r2SCAN meta-GGA gives monoclinic Hg₃S₂Te (C2) a magnetization M of 0.00 μB per atom. r2SCAN+U predicts that tetragonal O₃₂RhSr₁₆V₇ (P4/mmm) has a magnetization M of 0.00 μB per atom.